## Pd2CaSrO6 in Amm2
HSE06 results
remark: doubtful: it includes the strain energy of another functional's geometry
excess enthalpy over a mechanical mixture of Cmcm CaPdO3 and Cmcm SrPdO3: 6.949 meV atom⁻¹